Calculated properties

Task: estimate the hybrid DFT (HSE06) result for Pb2VMo2Se10 (space group P-3m1).
Answer: net spin moment 0.06 μ_B/atom

Task: estimate the PBEsol+DMFT result for Mn3C4 (space group Immm, #71).
Answer: maximum long-time d-shell magnetic moment in the paramagnetic phase 2.736 Bohr magnetons and maximum equal-time d-shell moment 3.069 Bohr magnetons

Q: What does HSE06+D3(BJ) give for CTe2 (carbon ditelluride) (space group Pbcn, #60)?
A: The average electron effective mass is 0.49 m_e.

Q: What does r2SCAN+D3(BJ) give for AsSeCl (space group P21/m, #11)?
A: The V/N is 24.5 Å3/atom.